crystal, symmetry, case, functional, remark, result
α-quartz silicon(IV) oxide, -, "interstitial B (B_i), charge +2, spin 1/2, about C1 symmetry, nucleus: O with 1 B at 1.48 Å and 2 Si at 1.77 to 1.79 Å, 1.48 Å from the atom with the most spin", PBEsol on HSE06 geometries, this charge is never the stable one, isotropic ¹⁷O hyperfine coupling a -71.0 MHz; axial ¹⁷O hyperfine coupling b (A∥ = a + 2b) -4.24 MHz; quadrupole coupling eQVzz/h of ¹⁷O 6.38 MHz; net spin on the atom (in its Voronoi cell) 0.036 electrons
monoclinic hafnium dioxide, "P2_1/c, no. 14", "Hf-site Ru (Ru_Hf), charge -3, spin 1/2, about C1 symmetry, nucleus: O with 3 Hf at 2.04 to 2.15 Å, 3.13 Å from the atom with the most spin", r2SCAN on HSE06 geometries, this charge is never the stable one; in a test radical the isotropic part was over 25% off the all-electron value, isotropic ¹⁷O hyperfine coupling a -11.3 MHz; axial ¹⁷O hyperfine coupling b (A∥ = a + 2b) -2.60 MHz